formula; space group; functional; result; measured
Cs2MgHgCdTe4; I222; HSE06 hybrid DFT; "theoretical lowest direct bandgap 2.35 eV; theoretical Eg^SOC 2.12 eV"; -
W2TeS3; Cm; r²SCAN+rVV10; theoretical lowest direct bandgap 1.51 eV; -
BiFeO3; Cc; HSE06 hybrid DFT; "theoretical lowest direct bandgap 3.70 eV; ρ_calc 7.60 g/cm³; decomposition energy (negative if stable) 12 meV atom⁻¹"; BiFeO3 (R3c): density 8.4 g/cm³
CaCl2O2; P-3m1; HSE06 hybrid DFT; theoretical lowest direct bandgap 3.52 eV; -